Computed values

- Sn₃InN (Pm3̄m, no. 221): HISS (remark: without LO-TO splitting) highest zone-center phonon frequency 103 cm-1
- CaMg3P2N6 (P1): DFT-r2SCAN mean electron effective mass 0.42 m_e
- Na₂AcBiSe₄ (P2/m, no. 10): DFT-PBEsol (remark: doubtful) mean electron effective mass 0.25 m_e
- ZrIrCu (Cmcm, no. 63), under 10 GPa pressure: DFT-r2SCAN longest distance from Zr to its first shell of neighbours 3.325 Å, change in volume -4.721 %
- SrCaZnTeO₆ (Cm, no. 8): HLE16 theoretical band gap 2.3 eV
- WNbMo3 (R3m): DFT-HSE06 formation energy -0.1 eV/atom
- SnGeTe (P4/nmm, no. 129): MACE-MPA-0 (machine-learned potential) lowest optical phonon at the zone centre (negative if imaginary) 23.18 cm⁻¹
- Sc₂SnSiO₇ (Cm, no. 8): HLE16 (remark: doubtful) mean electron effective mass 2.94 m_e
- RbLi₂YCl₆ (R3̄, no. 148): DFT-PBEsol formation energy -2.1 eV/atom
- Ga3BP4 (P-4m2): MACE-MPA-0+D3(BJ) (machine-learned potential) elastic constant C44 59.20 GPa, Poisson's ratio (Hill average) 0.298, Vickers hardness (empirical estimate) 6.675 GPa, longitudinal speed of sound in a polycrystal 6.175 km/s, transverse speed of sound in a polycrystal 3.312 km/s, elastic Debye temperature 422.4 K
- Hf₃TiCN₃ (Amm2, no. 38): DFT-HSE06 formation energy -1.6 eV/atom
- ScAl₄As₅ (I4̄, no. 82): DFT-r2SCAN formation energy -0.7 eV/atom
- Sc₆Sn₂C (P3̄m1, no. 164), using the Sc₆Sn₂O cell parameters: r2SCAN+rVV10 density of states within about 0.2 eV of the Fermi level 1.146 states/eV per atom
- ScZn2SbS3O3 (P1): DFT (LDA) hole mass (harmonic mean over directions) 1.249 m_e
- rock-salt GaN (Fm-3m), +2% uniaxial strain along [001], other dimensions held: rSCAN energy relative to the unstrained cell 4.578 meV/atom, uniaxial stress, positive in tension 7.753 GPa
- LaYMo₂N₆ (Pm, no. 6): DFT-PBEsol theoretical band gap 1.2 eV